First-principles data

1. SnGeTe4 (P-3m1): rVV10 average volume per atom 31.2 Å3/atom